Calculated properties

Task: estimate the PBEsol result for InPbSb2 (R-3m).
Answer: Debye temperature Θ_D from the average sound velocity 168.0 K

Task: estimate the r²SCAN+SOC result for ZnHf2N (P63/mmc, No. 194).
Answer: volume 15.5 Å^3/atom

Q: What does HSE06 give for Ag2MgSrSi2 (P-3m1, No. 164)?
A: The volume is 20.9 Å^3/atom.

Q: What does HSE06 give for NbTi7C4 (R3m, No. 160)?
A: The volume is 13.3 Å^3/atom.